DFT results

crystal, space group, system, method, remark, result
In4 Ir2 Zn1, "R-3m, no. 166", -, r2SCAN, -, field gradient Vzz (Ir) -5.26 ×10²¹ V/m²; field gradient's asymmetry (Ir) 0.00; quadrupole coupling size (Ir) 104 MHz; highest NQR line (Ir) 51.9 MHz
As2 Hf1 O7, "P2_1/c, no. 14", "As_Hf, in the growth that favours it most", r2SCAN with HSE06 band edges, -, formation energy with Fermi level at valence band top (charge +1) -1.79 eV; formation energy with Fermi level at valence band top (charge 0) 1.69 eV; formation energy with Fermi level at valence band top (charge -1) 4.88 eV
Ga1 Rh1 V2, "P4/mmm, no. 123", -, r2SCAN, -, best other order less best altermagnet 1.2 meV per magnetic atom
WMo6Cr, P4/mmm, -, r2SCAN + SOC, -, "orbital moments (spins along c, W) -0.003 μB; orbital moments (spins along a, W) -0.008 μB"
Ir1 Nb2 Zn1, "Pmmm, no. 47", -, r2SCAN, -, quadrupole coupling size (Ir) 261 MHz; highest NQR line (Ir) 145 MHz
Al5 Fe6 Ge1, "P2/m, no. 10", -, r2SCAN, "metallic, and in good metals electrons carry most of the heat", bulk over shear modulus 1.61; longitudinal sound speed 6.51 km/s; transverse sound speed 3.79 km/s; mean sound speed 4.20 km/s; Debye temperature 539 K; minimum lattice thermal conductivity 1.5 W/(m K)
Al1 Au1 Sc2, "Amm2, no. 38", -, r2SCAN, -, field gradient Vzz (Au) 31.9 ×10²¹ V/m²; field gradient's asymmetry (Au) 0.20; quadrupole coupling size (Au) 422 MHz; highest NQR line (Au) 212 MHz
Ca15NiIr4O24, C2, -, r2SCAN+U, -, net spin moment (with spin-orbit coupling) 1.51 μB per formula unit
Co1 Fe2 P1, "I-4, no. 82", -, r2SCAN + SOC, -, "orbital moments (spins along c, P) -0.002 μB; orbital moments (spins along a, P) -0.002 μB"
Mn1 Se3 Sr1 Zn1, "Cmcm, no. 63", -, r2SCAN + SOC, -, "orbital moments (spins along a, Mn) 0.011 μB; orbital moments (spins along b, Mn) 0.012 μB"
Br18 C1 Cs2 Y7, "R-3, no. 148", -, HSE06, -, sizes of the largest moments within atomic spheres (Y) 0.10 μB
Au1 Cu1 Ni2 Zn4, "R-3m, no. 166", -, r2SCAN, -, field gradient Vzz (Au) -0.56 ×10²¹ V/m²